Relaxed structures from a DFT study of C on Si's site next to Hf on Si's site in SiO2 (P3221)

They can include metastable forms and reference structures, such as a clean host or a free molecule. Learned potentials proposed many of the starting structures, and made any amorphous part.

A periodic cell (CHfO96Si46, charge +1, net moment 1 μB), relaxed in HSE06:
144
Lattice="-12.4556 4.3147 0 -2.4911 -12.9442 0 7.4733 4.3147 10.9336" pbc="T T T"
Si -11.139 -2.008 0.017
Si -6.18 -2.045 0.015
Si -8.657 2.154 0.126
O -12.046 -6.525 0.484
O -2.26 -6.164 0.616
O -4.813 -10.347 0.692
O -7.191 -6.116 0.687
O -9.719 -1.757 0.726
O -4.733 -1.824 0.69
O -12.151 2.529 0.66
O -7.212 2.407 0.773
O -2.352 -11.007 0.935
O -9.619 -6.914 1.149
O -4.729 -6.848 1.127
O -12.225 -2.462 1.122
O -7.235 -2.516 1.142
O -2.217 -2.499 1.098
O -4.725 1.688 1.11
O -9.71 1.617 1.227
Si -3.781 -10.792 1.824
Si -11.054 -6.712 1.823
Si -6.15 -6.565 1.839
Si -1.217 -6.555 1.789
Si -8.666 -2.26 1.838
Si -3.648 -2.246 1.806
Si -11.149 2.009 1.836
Si -6.124 1.956 1.861
O -1.672 -7.923 2.509
O -9.181 -3.632 2.51
O 0.714 -3.629 2.513
O -1.639 0.744 2.483
O -11.597 -8.003 2.584
O -6.639 -7.917 2.569
O -4.122 -3.587 2.56
O -6.607 0.608 2.585
O -11.071 -5.435 2.794
O -3.541 -9.689 2.934
O -6.014 -5.379 2.92
O -1.163 -5.394 2.907
O -3.502 -1.059 2.892
O 1.45 -1.13 2.938
O -5.951 3.131 2.942
O -8.542 -1.13 2.981
Si -2.59 -8.591 3.648
Si -10.142 -4.359 3.578
Si -0.186 -4.342 3.638
Si -2.561 0.021 3.618
Si -7.572 -8.667 3.654
Si -5.083 -4.286 3.652
Si -7.612 -0.021 3.677
Si -10.084 4.271 3.69
O -8.609 -7.621 4.307
O -3.556 -7.515 4.345
O -11.112 -3.303 4.308
O -8.545 1.116 4.334
O 1.437 1.098 4.334
O -6.029 -3.189 4.365
O -1.075 -3.242 4.402
O -3.487 1.112 4.354
O -1.663 -9.321 4.742
O -9.231 -5.1 4.682
O 0.782 -5.081 4.695
O -1.572 -0.674 4.679
O -4.172 -4.995 4.777
O -6.722 -0.682 4.842
O -9.17 3.601 4.834
O -4.161 3.611 4.803
Si -8.717 -6.444 5.403
Si 1.268 -6.438 5.408
Si -1.132 -2.021 5.449
Si -3.699 -6.367 5.472
Si -6.157 -2.037 5.485
Si -8.662 2.223 5.499
Si -3.674 2.24 5.499
Si 1.307 2.259 5.455
O -7.262 -6.191 6.043
O -9.716 -1.899 6.042
O 0.302 -1.785 6.144
O -4.716 -1.71 6.124
O -2.266 -6.139 6.164
O -7.237 2.432 6.22
O -2.266 2.503 6.229
O 2.732 2.516 6.159
O -4.774 -6.83 6.582
O 0.239 -6.838 6.583
O 2.75 -2.572 6.629
O -7.191 -2.51 6.647
O -2.204 -2.378 6.592
O -4.75 1.732 6.598
O 0.239 1.806 6.571
O -7.25 6.064 6.568
Si -6.247 -6.652 7.209
Si -8.683 -2.266 7.217
Si -1.193 -6.576 7.281
Si 1.32 -2.261 7.303
Si -3.642 -2.128 7.251
Si -6.157 1.998 7.333
Si 3.791 2.042 7.28
Si -1.162 2.069 7.319
O -4.218 4.906 7.887
O -1.65 -7.923 8.03
O -9.123 -3.607 7.984
O 0.817 -3.626 7.993
O -4.152 -3.463 7.985
O 3.288 0.699 8.007
O -6.631 0.638 8.112
O -1.595 0.71 8.066
O 3.784 -5.345 8.28
O -6.241 -5.512 8.355
O -1.093 -5.387 8.364
O 1.44 -1.107 8.425
O -3.556 -0.985 8.385
O -1.028 3.235 8.419
O 3.961 3.204 8.388
O -6.044 3.145 8.457
Si 4.633 -4.224 9.03
Si 2.404 -8.642 9.09
Si -0.147 -4.311 9.085
Si -2.585 0.046 9.146
Si 2.336 0.035 9.126
Si -5.098 4.287 9.089
Si -0.104 4.334 9.141
Hf -5.341 -4.135 9.306
O 3.763 -3.058 9.677
O 1.476 -7.537 9.801
O -1.059 -3.183 9.781
O -6.732 -2.693 9.783
O -3.53 1.141 9.846
O 1.377 1.143 9.792
O -6.013 5.417 9.787
O -1.064 5.427 9.836
O 0.734 -5.042 10.223
O 5.865 3.63 10.198
O -4.133 3.662 10.219
O -1.719 -0.703 10.288
O 3.25 -0.597 10.303
O 0.818 3.655 10.278
O -4.228 -5.065 10.532
O 5.197 -4.983 10.459
C -7.102 -1.917 10.685
Si 1.252 -6.396 10.908
Si -1.142 -2.06 10.927
Si 3.743 -1.997 10.915
Si 6.328 2.253 10.91

A periodic cell (CHfO96Si46), relaxed in HSE06:
144
Lattice="-12.4556 4.3147 0 -2.4911 -12.9442 0 7.4733 4.3147 10.9336" pbc="T T T"
Si -8.78 -6.371 0.007
Si -3.717 -6.368 0.005
Si -6.165 -2.071 0
C -13.812 -6.189 0.117
Si -8.611 2.197 0.097
O -12.477 -6.067 0.521
O -4.658 -10.38 0.609
O -9.742 -1.775 0.672
O -4.733 -1.824 0.696
O -7.144 2.416 0.714
O -12.144 2.454 0.654
O -2.346 -6.098 0.803
O -7.437 -6.128 0.859
O -10.01 -6.78 0.963
O -4.883 -6.823 1.019
O -7.249 -2.527 1.105
O -2.216 -2.546 1.087
O -12.264 -2.431 1.104
O -4.633 1.737 1.1
O -2.098 -10.877 1.225
O -9.657 1.696 1.223
Si -11.417 -6.485 1.696
Si -3.622 -10.748 1.783
Si -6.237 -6.553 1.846
Si -8.684 -2.255 1.788
Si -3.63 -2.229 1.802
Si -11.115 2.007 1.834
Si -6.063 1.958 1.811
Si -1.216 -6.542 1.861
O -11.819 -7.827 2.491
O 0.815 -3.659 2.523
O -9.206 -3.611 2.481
O -6.57 0.602 2.52
O -1.573 0.808 2.477
O -6.631 -7.914 2.613
O -1.647 -7.907 2.59
O -4.117 -3.544 2.593
O -11.217 -5.282 2.764
O -3.451 -1.003 2.833
O -3.63 -9.604 2.916
O -6.005 -5.36 2.904
O -8.547 -1.099 2.902
O 1.431 -1.134 2.941
O -5.942 3.114 2.917
O -1.069 -5.404 2.995
Si -10.188 -4.314 3.55
Si -7.603 -0.003 3.605
Si -2.524 0.087 3.571
Si -10.116 4.314 3.646
Si -7.598 -8.676 3.653
Si -2.629 -8.589 3.667
Si -5.089 -4.272 3.655
Si -0.101 -4.315 3.673
O -8.676 -7.653 4.269
O -8.532 1.139 4.254
O -3.485 1.148 4.316
O -3.55 -7.492 4.397
O -11.017 -3.2 4.368
O -6.059 -3.189 4.357
O -1.013 -3.181 4.357
O 1.392 1.034 4.434
O -9.279 -5.131 4.6
O -1.582 -0.629 4.664
O -9.096 3.63 4.709
O -1.723 -9.364 4.75
O -4.184 -4.977 4.785
O 0.851 -4.995 4.786
O -6.754 -0.683 4.788
O -4.214 3.622 4.828
Si -8.759 -6.456 5.343
Si -1.146 -1.98 5.42
Si -8.663 2.242 5.426
Si 1.319 -6.366 5.494
Si -3.717 -6.338 5.507
Si -6.176 -2.018 5.459
Si -3.693 2.247 5.485
Si 1.272 2.245 5.489
O -7.288 -6.221 5.958
O -4.727 -1.659 6.057
O -2.3 -6.086 6.229
O -9.716 -1.807 6.231
O 0.253 -1.728 6.167
O -7.262 2.373 6.213
O -2.281 2.547 6.198
O 2.701 2.545 6.172
O 2.692 -2.536 6.512
O -2.242 -2.389 6.521
O -7.272 6.085 6.536
O -4.812 -6.793 6.603
O 0.218 -6.812 6.586
O -7.177 -2.497 6.642
O -4.759 1.713 6.58
O 0.22 1.821 6.63
Si -6.319 -6.667 7.172
Si -3.679 -2.14 7.187
Si -1.201 -6.557 7.308
Si -8.622 -2.262 7.331
Si 1.301 -2.25 7.271
Si -6.176 1.932 7.328
Si -1.209 2.095 7.311
Si 3.782 2.062 7.268
O -4.221 -3.494 7.848
O -4.279 4.866 7.814
O -1.666 -7.927 8.016
O -9.069 -3.665 7.982
O 0.786 -3.601 7.984
O -1.693 0.736 8.011
O 3.294 0.703 7.975
O -6.577 0.572 8.115
O -6.397 -5.56 8.335
O -1.065 -5.404 8.425
O 1.469 -1.122 8.408
O -3.578 -1.033 8.353
O -6.082 3.105 8.437
O 3.969 3.204 8.391
O -1.075 3.25 8.424
O 3.975 -5.473 8.504
Si -5.129 4.253 9.042
Si 2.437 -8.658 9.096
Si -0.12 -4.305 9.121
Si -2.635 0.028 9.103
Si 2.385 0.001 9.104
Si -0.111 4.325 9.131
Hf -5.369 -4.194 9.216
Si -7.555 -0.065 9.245
O 1.512 -7.533 9.78
O 3.96 -3.209 9.832
O -3.587 1.092 9.842
O 1.433 1.087 9.817
O -6.026 5.382 9.766
O -1.049 5.417 9.849
O -1.059 -3.227 9.859
O -6.448 -2.815 10.086
O 0.831 -5.022 10.21
O -1.677 -0.688 10.18
O 3.338 -0.678 10.211
O -4.138 3.634 10.154
O 0.833 3.612 10.23
O 5.859 3.589 10.216
O -4.17 -5.042 10.446
O -6.748 -0.645 10.553
Si 1.371 -6.376 10.892
Si 6.335 2.208 10.902
Si -3.702 2.286 10.918

A periodic cell (CHfO96Si46, charge +1, net moment 1 μB), relaxed in DD-r2SCAN (41.7% exact exchange):
144
Lattice="-12.2604 4.2471 0 -2.4521 -12.7414 0 7.3562 4.2471 10.7833" pbc="T T T"
Si -6.063 -1.979 0.01
Si -10.952 -1.946 0.009
Si -8.495 2.145 0.115
O -11.849 -6.393 0.433
O -4.677 -10.182 0.637
O -7.043 -6.005 0.642
O -2.182 -6.045 0.579
O -4.608 -1.773 0.641
O -11.915 2.508 0.611
O -9.52 -1.722 0.672
O -7.038 2.359 0.716
O -2.251 -10.772 0.97
O -9.445 -6.796 1.143
O -4.614 -6.726 1.139
O -2.134 -2.459 1.113
O -11.991 -2.418 1.135
O -4.586 1.674 1.147
O -7.072 -2.462 1.157
O -9.511 1.606 1.231
Si -3.701 -10.626 1.804
Si -10.882 -6.618 1.784
Si -6.046 -6.472 1.809
Si -1.184 -6.463 1.764
Si -8.515 -2.234 1.806
Si -3.574 -2.221 1.778
Si -6.007 1.907 1.84
Si -10.959 1.967 1.8
O -1.673 -7.827 2.439
O -9.05 -3.604 2.431
O 0.687 -3.605 2.425
O -1.617 0.707 2.416
O -11.447 -7.907 2.501
O -6.558 -7.827 2.486
O -4.086 -3.558 2.483
O -6.518 0.561 2.521
O -10.926 -5.371 2.774
O -3.526 -9.554 2.941
O -5.949 -5.323 2.916
O -1.161 -5.34 2.904
O -3.456 -1.07 2.887
O 1.398 -1.143 2.929
O -5.892 3.054 2.942
O -8.437 -1.138 2.968
Si -10.009 -4.277 3.518
Si -7.483 -8.519 3.598
Si -2.581 -8.438 3.603
Si -0.202 -4.256 3.581
Si -5.035 -4.204 3.6
Si -7.523 -0.011 3.627
Si -2.537 0.037 3.567
Si -9.955 4.216 3.632
O -8.498 -7.446 4.206
O -10.961 -3.191 4.2
O -8.438 1.149 4.235
O 1.387 1.13 4.231
O -3.456 1.152 4.246
O -3.524 -7.336 4.255
O -5.967 -3.085 4.267
O -1.077 -3.126 4.287
O -1.662 -9.122 4.715
O -9.115 -4.967 4.651
O -4.131 -4.854 4.748
O 0.755 -4.938 4.667
O -1.568 -0.6 4.664
O -6.652 -0.621 4.819
O -9.05 3.597 4.795
O -4.117 3.611 4.764
Si -8.567 -6.306 5.326
Si 1.263 -6.3 5.326
Si -3.63 -6.22 5.401
Si -6.054 -1.971 5.412
Si -1.101 -1.955 5.373
Si -8.513 2.224 5.417
Si -3.6 2.245 5.414
Si 1.299 2.255 5.375
O -7.105 -6.078 5.925
O -9.52 -1.857 5.922
O -2.185 -6.012 6.044
O 0.342 -1.754 6.027
O -4.602 -1.664 6.002
O 2.738 2.486 6.027
O -7.075 2.416 6.085
O -2.177 2.486 6.092
O -4.655 -6.7 6.533
O 0.278 -6.725 6.515
O -2.128 -2.342 6.531
O -4.625 1.72 6.534
O 0.287 1.781 6.517
O -7.087 5.98 6.512
O -7.037 -2.462 6.594
O 2.757 -2.52 6.572
Si -6.138 -6.555 7.111
Si -8.537 -2.239 7.117
Si -3.577 -2.118 7.144
Si -1.16 -6.485 7.176
Si 1.314 -2.241 7.203
Si -6.045 1.964 7.221
Si -1.132 2.02 7.21
Si 3.745 1.999 7.174
O -4.166 4.797 7.739
O -9.004 -3.58 7.838
O -4.12 -3.457 7.813
O -1.656 -7.837 7.862
O 0.793 -3.605 7.851
O -1.609 0.658 7.894
O 3.214 0.656 7.852
O -6.548 0.609 7.953
O 3.697 -5.283 8.198
O -6.185 -5.462 8.282
O -1.087 -5.345 8.295
O 1.391 -1.118 8.343
O -3.53 -1.023 8.312
O -1.037 3.139 8.345
O 3.868 3.126 8.306
O -5.973 3.078 8.364
Si 4.546 -4.15 8.899
Si 2.335 -8.495 8.965
Si -0.164 -4.236 8.964
Si -2.575 0.049 9.009
Si 2.277 0.042 8.995
Si -5.04 4.234 8.956
Si -0.127 4.269 9.005
Hf -5.281 -4.063 9.182
O 3.696 -2.977 9.528
O 1.417 -7.369 9.627
O -1.064 -3.084 9.604
O 1.341 1.17 9.626
O -5.94 5.383 9.609
O -6.678 -2.645 9.66
O -3.501 1.17 9.663
O -1.07 5.382 9.66
O 0.704 -4.908 10.132
O 5.744 3.624 10.094
O -4.09 3.655 10.107
O -1.711 -0.64 10.173
O 3.188 -0.547 10.18
O 0.795 3.648 10.158
O 5.148 -4.863 10.316
O -4.142 -4.938 10.415
C -6.975 -1.85 10.559
Si 1.249 -6.263 10.763
Si -1.118 -1.995 10.77
Si 3.702 -1.936 10.765
Si 6.242 2.249 10.754

A periodic cell (CHfO96Si46), relaxed in DD-r2SCAN (41.7% exact exchange):
144
Lattice="-12.2604 4.2471 0 -2.4521 -12.7414 0 7.3562 4.2471 10.7833" pbc="T T T"
Si -8.624 -6.238 0.006
Si -3.628 -6.238 0.016
Si -6.053 -2.012 0.013
C -13.591 -6.076 0.124
Si -8.458 2.187 0.103
O -12.251 -5.997 0.477
O -4.547 -10.206 0.583
O -9.534 -1.745 0.638
O -11.91 2.424 0.619
O -4.609 -1.783 0.657
O -6.986 2.37 0.684
O -7.254 -6.027 0.794
O -2.237 -5.978 0.753
O -9.807 -6.653 0.997
O -4.733 -6.711 1.071
O -7.082 -2.488 1.144
O -2.135 -2.511 1.118
O -12.01 -2.404 1.145
O -4.515 1.708 1.14
O -2.031 -10.677 1.249
O -9.464 1.665 1.239
Si -11.231 -6.401 1.678
Si -3.556 -10.595 1.772
Si -6.119 -6.475 1.827
Si -1.173 -6.457 1.846
Si -8.53 -2.245 1.778
Si -3.56 -2.216 1.788
Si -5.956 1.898 1.806
Si -10.927 1.957 1.813
O -11.642 -7.745 2.436
O -9.08 -3.601 2.416
O -1.563 0.753 2.413
O -6.556 -7.842 2.528
O -1.656 -7.816 2.522
O 0.784 -3.638 2.46
O -4.088 -3.533 2.521
O -6.488 0.544 2.47
O -11.083 -5.227 2.766
O -3.6 -9.499 2.932
O -5.946 -5.324 2.924
O 1.389 -1.15 2.939
O -8.437 -1.128 2.921
O -3.415 -1.031 2.851
O -5.882 3.018 2.937
O -1.065 -5.358 3.006
Si -10.059 -4.241 3.509
Si -2.503 0.089 3.533
Si -7.506 -8.542 3.607
Si -2.618 -8.448 3.629
Si -5.043 -4.205 3.616
Si -0.121 -4.239 3.633
Si -7.509 -0.01 3.577
Si -9.981 4.248 3.607
O -8.557 -7.486 4.18
O -8.42 1.152 4.181
O -3.449 1.177 4.227
O -3.526 -7.327 4.307
O -10.868 -3.092 4.269
O -5.994 -3.099 4.275
O -1.023 -3.083 4.262
O 1.341 1.063 4.342
O -9.165 -5.007 4.593
O -1.715 -9.163 4.738
O -1.573 -0.567 4.657
O -8.978 3.607 4.693
O 0.82 -4.86 4.773
O -4.139 -4.849 4.768
O -6.667 -0.632 4.782
O -4.165 3.613 4.799
Si -8.609 -6.331 5.282
Si -3.649 -6.21 5.443
Si 1.313 -6.235 5.425
Si -6.065 -1.966 5.403
Si -1.11 -1.922 5.357
Si -8.51 2.226 5.368
Si -3.614 2.245 5.413
Si 1.266 2.239 5.423
O -7.135 -6.12 5.861
O -4.604 -1.636 5.954
O -2.218 -5.987 6.116
O -9.514 -1.773 6.115
O 0.308 -1.705 6.051
O -7.092 2.347 6.098
O -2.188 2.529 6.075
O 2.711 2.509 6.053
O 0.262 -6.708 6.537
O 2.708 -2.5 6.486
O -2.152 -2.352 6.486
O -4.626 1.695 6.532
O -7.11 5.982 6.492
O -4.698 -6.684 6.558
O -7.015 -2.46 6.606
O 0.268 1.799 6.589
Si -6.207 -6.583 7.086
Si -3.603 -2.136 7.101
Si -1.168 -6.481 7.216
Si -8.473 -2.237 7.243
Si 1.297 -2.24 7.186
Si -6.055 1.888 7.235
Si -1.176 2.046 7.215
Si 3.736 2.009 7.176
O -4.165 -3.49 7.709
O -4.219 4.751 7.694
O -1.703 0.683 7.845
O 3.213 0.654 7.835
O -1.665 -7.851 7.872
O -8.949 -3.633 7.857
O 0.754 -3.59 7.85
O -6.479 0.528 7.978
O -6.324 -5.512 8.262
O -3.548 -1.066 8.29
O 1.415 -1.143 8.343
O 3.883 3.121 8.318
O -1.068 -5.368 8.359
O 3.886 -5.403 8.422
O -5.998 3.025 8.365
O -1.086 3.153 8.363
Si -5.067 4.191 8.933
Si 2.371 -8.517 8.985
Si -0.147 -4.239 9.007
Si -2.621 0.033 8.976
Si 2.317 0.003 8.988
Si -0.137 4.257 9.015
Hf -5.31 -4.125 9.105
Si -7.446 -0.059 9.125
O 1.459 -7.374 9.627
O -5.958 5.336 9.605
O -1.076 -3.133 9.684
O 3.896 -3.12 9.679
O -3.552 1.127 9.67
O 1.386 1.114 9.657
O -1.055 5.38 9.682
O -6.403 -2.753 9.95
O 0.79 -4.899 10.127
O -1.664 -0.62 10.076
O 3.263 -0.625 10.114
O -4.095 3.626 10.073
O 0.796 3.602 10.141
O 5.743 3.572 10.122
O -4.105 -4.915 10.357
O -6.636 -0.603 10.431
Si 1.357 -6.251 10.76
Si 6.247 2.195 10.761
Si -3.623 2.275 10.781

A periodic cell (CHfO96Si46, charge +1, net moment 1 μB), relaxed in r2SCAN:
144
Lattice="-12.2978 4.2601 0 -2.4596 -12.7802 0 7.3787 4.2601 10.8319" pbc="T T T"
Si -6.075 -1.979 0.008
Si -10.985 -1.941 0.006
Si -8.505 2.15 0.113
O -11.847 -6.431 0.374
O -4.659 -10.205 0.618
O -2.171 -6.053 0.568
O -7.07 -6.017 0.64
O -4.597 -1.766 0.623
O -11.932 2.528 0.602
O -9.528 -1.717 0.652
O -7.023 2.355 0.694
O -2.218 -10.793 1.002
O -9.497 -6.834 1.117
O -2.117 -2.483 1.147
O -4.619 -6.758 1.154
O -7.07 -2.483 1.18
O -12.008 -2.441 1.157
O -4.562 1.678 1.193
O -9.515 1.604 1.254
Si -3.702 -10.665 1.816
Si -10.953 -6.647 1.768
Si -6.071 -6.508 1.818
Si -1.185 -6.494 1.776
Si -8.537 -2.253 1.811
Si -3.582 -2.239 1.788
Si -10.986 1.963 1.81
Si -6.015 1.898 1.858
O -1.688 -7.879 2.435
O -9.085 -3.646 2.414
O 0.692 -3.648 2.413
O -1.616 0.68 2.406
O -11.476 -7.963 2.506
O -6.587 -7.891 2.47
O -4.114 -3.6 2.467
O -6.531 0.527 2.52
O -10.999 -5.399 2.782
O -1.183 -5.375 2.94
O -3.485 -1.094 2.927
O -3.566 -9.6 2.987
O -5.994 -5.368 2.957
O -8.484 -1.161 3.001
O 1.38 -1.166 2.97
O -5.946 3.046 2.986
Si -10.064 -4.293 3.522
Si -7.52 -8.548 3.617
Si -2.606 -8.461 3.627
Si -0.21 -4.269 3.597
Si -5.068 -4.22 3.614
Si -7.554 -0.018 3.646
Si -2.55 0.036 3.584
Si -9.996 4.225 3.656
O -8.533 -7.443 4.211
O -11.025 -3.181 4.187
O -8.48 1.167 4.232
O -3.485 1.172 4.241
O 1.37 1.151 4.229
O -3.562 -7.337 4.262
O -6.018 -3.082 4.26
O -1.101 -3.115 4.278
O -9.165 -4.958 4.687
O 0.755 -4.923 4.716
O -1.569 -0.57 4.71
O -1.674 -9.122 4.765
O -4.147 -4.833 4.79
O -9.083 3.631 4.846
O -4.133 3.649 4.807
O -6.679 -0.602 4.87
Si 1.269 -6.313 5.347
Si -8.587 -6.305 5.357
Si -3.636 -6.22 5.43
Si -6.071 -1.977 5.437
Si -1.092 -1.951 5.395
Si -8.527 2.237 5.442
Si -3.597 2.263 5.435
Si 1.31 2.272 5.402
O -7.107 -6.056 5.949
O -9.527 -1.862 5.924
O 0.378 -1.759 6.028
O -4.592 -1.679 6.006
O 2.775 2.506 6.031
O -2.165 -6.012 6.051
O -7.062 2.436 6.084
O -2.146 2.514 6.084
O 0.303 -6.764 6.563
O -4.647 -6.709 6.592
O -7.039 -2.487 6.645
O 2.801 -2.545 6.625
O -2.101 -2.358 6.584
O -4.601 1.717 6.587
O 0.32 1.771 6.573
O -7.081 5.993 6.568
Si -6.15 -6.55 7.159
Si -1.159 -6.52 7.207
Si -8.561 -2.258 7.15
Si 1.331 -2.266 7.234
Si -3.577 -2.143 7.175
Si -1.129 2.014 7.236
Si 3.762 1.997 7.208
Si -6.048 1.97 7.25
O -4.113 -3.508 7.833
O -4.176 4.817 7.769
O -1.675 -7.896 7.866
O 0.801 -3.654 7.862
O -9.043 -3.617 7.861
O -1.635 0.628 7.885
O 3.218 0.629 7.862
O -6.56 0.594 7.971
O 3.687 -5.308 8.246
O -6.205 -5.458 8.353
O -1.105 -5.39 8.361
O 1.374 -1.145 8.4
O -3.571 -1.049 8.367
O -6.004 3.088 8.413
O -1.066 3.12 8.407
O 3.851 3.119 8.371
Si 4.557 -4.159 8.932
Si 2.32 -8.518 9.014
Si -0.17 -4.254 9.003
Si 2.274 0.038 9.031
Si -2.604 0.052 9.038
Si -5.065 4.261 9
Si -0.141 4.273 9.042
Hf -5.275 -4.052 9.245
O -1.084 -3.069 9.604
O 3.692 -2.973 9.554
O 1.324 1.184 9.649
O -5.987 5.423 9.635
O 1.386 -7.37 9.653
O -6.708 -2.644 9.699
O -3.538 1.197 9.675
O -1.097 5.403 9.684
O 0.699 -4.889 10.212
O -1.711 -0.601 10.221
O 3.196 -0.525 10.241
O -4.111 3.699 10.177
O 0.798 3.68 10.218
O 5.743 3.666 10.174
O 5.174 -4.848 10.379
O -4.127 -4.936 10.475
C -6.982 -1.84 10.617
Si 1.258 -6.268 10.82
Si -1.128 -1.985 10.794
Si 3.716 -1.934 10.813
Si 6.262 2.27 10.809
